DFT results

At the LAK on r²SCAN geometries level, a Ga atom (bonded to 4 O; to 5 O without the defect; 2.44 Å from the defect) at interstitial H (charge -1; as a hydroxyl; nearest metals Ga at 2.4 Å, Ga at 2.4 Å, Zn at 2.5 Å, In at 3.1 Å and In at 3.2 Å) in amorphous InGaZnO₄ quenched at 3 K/ps (remark: such values missed their lab check; a learned potential made the glass; metals trap two of the electrons, and in HSE06 such forms are almost never as stable as charge +1; includes a lasting rearrangement of the glass) shows a ⁷¹Ga quadrupolar coupling constant C_Q of 25.7 MHz.

According to HSE06 on r²SCAN geometries, a Ga atom (bonded to 5 O; 3.44 Å from the defect) at an O vacancy (charge 0; the missing O was bonded to 3 Ga; nearest metals Ga at 1.5 Å, Ga at 1.6 Å, Ga at 2.2 Å, Ga at 3.4 Å and Ga at 3.5 Å) in amorphous-phase Ga₂O₃ (remark: such values missed their lab check; a learned potential made the glass) has a ⁷¹Ga quadrupolar coupling constant C_Q of 15.3 MHz.

According to r2SCAN, a Ga atom (bonded to 5 O; 2.33 Å from the defect) at interstitial H (charge -1; as a hydroxyl; nearest metals Ga at 2.3 Å, In at 2.5 Å, In at 2.7 Å, In at 2.7 Å and In at 2.9 Å) in a-In-Ga-O (cation ratio In:Ga = 1:1) (remark: such values missed their lab check; a learned potential made the glass; metals trap two of the electrons, and in HSE06 such forms are almost never as stable as charge +1) has a ⁷¹Ga quadrupolar coupling constant C_Q of -16.8 MHz and a quadrupolar asymmetry parameter ηQ of 0.44.

According to LAK on r²SCAN geometries, a Ga atom (bonded to 5 O at 1.85 to 1.97 Å) in a-Ga-Zn-O (cation ratio Ga:Zn = 1:1) (undefected host, quenched structure no. 2) (remark: such values missed their lab check; a learned potential made the glass) has a ⁷¹Ga quadrupolar coupling constant C_Q of 23.4 MHz.